Calculated properties

CH3C(CH3)O_ads on cobalt (0001) by r2SCAN+rVV10//rev-vdW-DF2 (remark: the same calculation in rev-vdW-DF2 missed its lab check) → adsorption energy E_ads (negative = bound) -1.22 eV, reaction energy to form it from the gases CH4, H2O and H2 2.01 eV
Nb(OEt)5 adsorbed on α-cristobalite SiO2(101) with 4.9 single silanols per nm², coverage 0.61 per nm², intact by ωB97M-V//r2SCAN+rVV10 (remark: the same calculation in r2SCAN+rVV10 missed its lab check; counts from the monomer, though the vapour can be largely dimers) → adsorption energy (negative if bound) -1.57 eV
octafluorocyclobutane adsorbed on a free monolayer of h-BN, coverage 0.74 per nm², intact by HSE06-D3//r2SCAN+rVV10 (remark: not checked against measurements) → adsorption energy (negative if bound) -0.24 eV
CO adsorbed on a β-Si3N4(0001) surface terminated with 6.0 NH2 nm⁻² and 6.0 NH nm⁻², coverage 0.67 per nm², intact by HSE06-D3//r2SCAN+rVV10 (remark: not checked against measurements; at best metastable, as a reacted form is lower in r2SCAN+rVV10) → adsorption energy (negative if bound) -0.18 eV
CH3OH adsorbed on Ru(0001) precovered with 11.8 O per nm², 1.02 nm² cell by r2SCAN+rVV10//rev-vdW-DF2 (remark: the same calculation in rev-vdW-DF2 missed its lab check on clean surfaces) → adsorption energy E_ads (negative = bound) -0.97 eV, change in E_ads with respect to the pristine surface (positive = less strongly bound) -0.05 eV
CO2 on the mixed aluminum/rhodium-terminated RhAl (110) surface by optB88-vdW//rev-vdW-DF2 (remark: the same calculation in rev-vdW-DF2 missed its lab check) → adsorption energy E_ads (negative = bound) -0.55 eV, reaction energy to form it from the gases H2O, CH4 and H2 1.33 eV
Al(C2H5)F2 on the mixed aluminum/iridium-terminated IrAl (110) surface by rev-vdW-DF2 (remark: this method missed its lab check) → adsorption energy E_ads (negative = bound) -2.12 eV, formation energy relative to Al(s), CH4(g), HF(g) and H2(g) -3.38 eV
Te(SiMe3)2 adsorbed on bare Cu(111), coverage 0.67 per nm², intact by vdW-DF2 (remark: the same calculation in r2SCAN+rVV10 missed its lab check) → adsorption energy (negative if bound) -0.90 eV